Computed values

r2SCAN+D4 gives GeS2Br6F6 [P-1] a formation energy of -1.1 eV/atom. r²SCAN predicts that ZrFe4P2H [Pmn2_1] has a volume of 11 Å³/atom. r²SCAN gives D03 Cu3Al a volume of 12 Å³/atom. r²SCAN predicts that Sc2Ni3Be7 [P6/mmm] has a density of 4.10 g/cm³, an energy above competing phases of 88 meV/atom, a cohesive energy of 4.32 eV/atom and a states at Fermi level of 0.45 per eV per atom. r²SCAN predicts that GdAuSn [F-43m] has a density of 10.23 g/cm³ and a cohesive energy of 4.48 eV/atom. HSE06 with spin-orbit coupling predicts that PbAl2Te4 [P4/nbm] has an excess of the least direct gap over the band gap by HSE06 with spin-orbit coupling of 0.24 eV and a narrowing of HSE06's band gap by spin-orbit coupling of 0.27 eV. r²SCAN predicts that LiBrF4 [P-1] has a density of 2.95 g/cm³ and a cohesive energy of 2.73 eV/atom. Measurements on TlInTe2 (I4/mcm) find a band gap of 0.86 eV (indirect). GLLB-SC gives tetragonal TlInTe2 [I4/mcm] a theoretical band gap in GLLB-SC of 0.98 eV. r²SCAN gives La4Mg2CuCd [P4/mmm] a formation energy of -0.2 eV/atom. GGA-PBE predicts that Li3AlF6 [R3] has a net magnetic moment of 0.0 μB/atom. r2SCAN+rVV10 predicts that WAsTe [R-3m] has a volume of 22 Å³/atom. r2SCAN+U predicts that NaCaVF5 [C2/m] has a largest atomic moment of 2.23 μB, a magnetisation of 0.00 T and a lead of parallel spins over the best other order of -50.9 meV per magnetic atom. In the lab, Cu2ZnGeS4 (I-4) shows a band gap of 1.85 eV (kesterite, direct). r²SCAN gives kesterite-type Cu2ZnGeS4 a theoretical band gap of 1.0 eV. r2SCAN+rVV10 predicts that Cs2NaMnCl6 [I4/mmm] has a formation energy of -2.0 eV/atom. GGA-PBEsol gives Li2GdAu4 [I4/mmm] a largest atomic moment of 6.97 μB, a magnetisation of 0.67 T, a size of the spin polarisation at Fermi level of 1 % and a lead of parallel spins over the best other order of 7 meV per magnetic atom. r²SCAN gives RbAlTe2 [I-4m2] a density of 4.39 g/cm³, an energy above competing phases of 73 meV/atom and a cohesive energy of 3.14 eV/atom.